DFT results

1. double perovskite Sr<sub>2</sub>AlNbO<sub>6</sub>, tantalum atom occupying a strontium lattice site, substitution level 1/8: PBEsol net spin magnetic moment per cell 1 μ_B, highest spin moment of any atom 0.329 μ_B
2. Ti<sub>6</sub>CSb<sub>2</sub> (Fm-3m, cubic), (101) facet, t<sub>film</sub> = 9.6 Å: HSE06 computed bandgap 0.0 eV
3. Ba<sub>2</sub>UNiO<sub>6</sub> (Fm-3m, cubic): HISS highest spin moment of any atom 1.743 μ_B
4. TaRhAl<sub>2</sub> (P4/mmm, tetragonal), tungsten atom occupying a tantalum lattice site, substitution level 1/8: HSE12 electronic density of states near the Fermi level (within about 0.4 eV) 0.227 states/eV per atom